Simulation summary

1. (0 0 1) scheelite-type CaMoO4 surface (I41/a, No. 88), thickness t = 11.3 Å: LAK electron affinity 3.95 eV
2. (1 1 0) Ru4FeGa5 surface (P4/mmm, No. 123), thickness t = 8.4 Å: HSE03 electronic density of states near the Fermi level (within about 0.2 eV) 0.465 states/eV per atom, spin polarization near the Fermi level -23.50 %, max. atomic spin moment ms 3.052 Bohr magnetons
3. SbP (P-1): HSE06+D3(BJ) electronic density of states near the Fermi level (within about 0.4 eV) 0.160 states/eV per atom
4. BeHg5Te6 (Cm): DFT (r2SCAN) cell parameter a 7.836 Å, cell parameter along the b axis 13.61 Å, cell parameter along the c axis 7.848 Å, D_calc 7.472 g/cc, mean NN distance 2.678 Å, β (conventional cell) 109.3 degrees
5. Ge2STe, sheet: HSE12 computed band gap 1.15 eV
6. (11-20) ordered Cd0.5Zn0.5S0.75Se0.25 surface (R3m, No. 160), thickness t = 6.0 Å: SevenNet-0 (machine-learned potential) γ_surf 0.36 J/m^2
7. AgAlS2 (P3m1, No. 156), antimony-on-aluminum substitution, 1 out of 9: MACE-MPA-0 (machine-learned potential) energy of substitution 2.45 eV
8. LaCu2Sb2S2O4 (I4/mmm, No. 139): rVV10 electronic density of states near the Fermi level (within about 0.4 eV) 0.409 states/eV per atom
9. ilmenite-type ZnGeO3 (R-3), (10-11) surface, 16.5 Å film: r2SCAN+D3(BJ) electron affinity 4.83 eV
10. Hf2NbCN2 (I4mm, No. 107), tantalum-on-hafnium substitution (next to 4 C and 2 N), 1 out of 10: DFT (r2SCAN) energy of substitution 0.93 eV
11. Al8C3N4 (R-3m), Ag substituting for Al (next to 3 C), 1 in 24: DFT-PBEsol electronic density of states near the Fermi level (within about 0.4 eV) 0.115 states/eV per atom
12. KCuO2 (Cmcm), (100) surface, 8.9 Å film: DFT (r2SCAN) computed band gap 0.72 eV
13. Zr2TiGeO8 (C2/m, No. 12), neutral zirconium monovacancy, 36-atom supercell, referenced to the pure elements: hybrid DFT (HSE06) ΔEf 16.93 eV
14. NbVSb4 (Cm), (010) surface, 3.6 Å film: DFT-PBEsol computed band gap 0.00 eV
15. Ba2MgAg2 (P4/mbm, No. 127): HISS electronic density of states near the Fermi level (within about 0.4 eV) 0.608 states/eV per atom
16. MgIr4 (I4/m, No. 87): PET-MAD-S 1.6 (machine-learned potential) frequency of the lowest Γ-point optical mode (negative values denote imaginary frequencies) 130.2 cm-1
17. Ag2HgSiSe2Te2 (Aem2, No. 39): MACE-MPA-0+D3(BJ) (machine-learned potential) highest Gamma-point phonon wavenumber of the calculated cell 367.1 cm-1
18. (1 0 0) Co2Pd6Ni surface (Fmmm, No. 69), thickness t = 7.6 Å: hybrid DFT (HSE06) (remark: doubtful: it includes the strain energy of another functional's geometry) γ_surf 1.49 J/m^2
19. SnSi6C (P3m1): LAK (remark: doubtful: the k-mesh, or the interpolation on it, may be too coarse) electronic density of states near the Fermi level (within about 0.4 eV) 0.118 states/eV per atom
20. Zn14FeS6Se9 (P1, No. 1): TASK computed energy gap between occupied and unoccupied states 0.948 eV
21. (1 1 1) L12 TiAl3 surface, thickness t = 4.6 Å: DFT-PBEsol (remark: doubtful: the average over energy may be far from the value at the Fermi level itself, and can even change the other way) electronic density of states near the Fermi level (within about 0.2 eV) 0.944 states/eV per atom
22. PdGeS2Te (C2/m): rev-vdW-DF2 formation enthalpy -0.32 eV per atom
23. HgZn2SSe2 (Cm): hybrid DFT (HSE06) V/N 23.9 A^3/atom
24. KRuO4 (I41/a), (100) surface, 8.5 Å film: DFT (r2SCAN) γ_surf 0.28 J/m^2
25. ordered Sb2S0.5Te2.5, freestanding sheet: DFT (r2SCAN) E_vac − E_VBM 4.92 eV
26. MgCu2GeTe4 (I-42m, No. 121), mercury-on-copper substitution, 1 out of 10: AM05 (remark: doubtful: it includes the strain energy of another functional's geometry) energy of substitution 0.16 eV
27. Zn3Se2Te (P3m1, No. 156), neutral interstitial tellurium, 48-atom supercell, referenced to the pure elements: r2SCAN+D3(BJ) ΔEf 3.46 eV
28. (1 1 0) Fe5CoNi4 surface (P4/mmm, No. 123), thickness t = 5.2 Å: DFT (r2SCAN) electronic density of states near the Fermi level (within about 0.2 eV) 0.834 states/eV per atom, max. atomic spin moment ms 3.268 Bohr magnetons
29. hexagonal LaH3O3 (P63/m), neutral H interstitial, 28-atom cell: DFT (r2SCAN) net spin magnetic moment per cell 1 Bohr magnetons, max. atomic spin moment ms 0.032 Bohr magnetons
30. Pt4S3Te5 (P3m1): r2SCAN+D3(BJ) cell parameter a 3.879 Å
31. CaRh3Ga2 (P6/mmm, No. 191), neutral rhodium monovacancy, 36-atom supercell, referenced to the pure elements: hybrid DFT (HSE06) (remark: doubtful: it includes the strain energy of another functional's geometry) ΔEf 1.57 eV
32. tetragonal ZrO2, gold-on-zirconium substitution, 1 out of 16: DFT (r2SCAN) net spin magnetic moment per cell 1 Bohr magnetons, max. atomic spin moment ms 0.354 Bohr magnetons